DFT results

PBEsol gives wurtzite AlN with 16.7% B on the cation sublattice (ε = -2% (biaxial), (0001) film, Al40B8N48 SQS supercell, collective wurtzite-to-wurtzite inversion via the layered-hexagonal geometry) a Ps = ΔP/2 along the c axis of 152.0 μC/cm².
PBEsol predicts that Zn/O co-substituted wurtzite Al0.75Sc0.25N (8.33% of cation sites Zn, 8.33% of anion sites O) (0 GPa, one Al32Sc12Zn4N44O4 quasirandom supercell, spatially uniform +P to −P switching through P6_3/mmc) has a Ps = ΔP/2 along the c axis of 112.4 μC/cm².
r2SCAN predicts that wurtzite GaN with 16.7% B on the cation sublattice (ε = +1% (biaxial), (0001) film, Ga40B8N48 SQS supercell, collective wurtzite-to-wurtzite inversion via the layered-hexagonal geometry) has a Ps = ΔP/2 along the c axis of 138.3 μC/cm².
LDA gives wurtzite AlN with Sc on 25% of the cation sites ((0001) film at -3% biaxial strain, one quasi-random Al36Sc12N48 cell, uniform polarization reversal through the layered hexagonal structure) a Ps = ΔP/2 along the c axis of 135.6 μC/cm².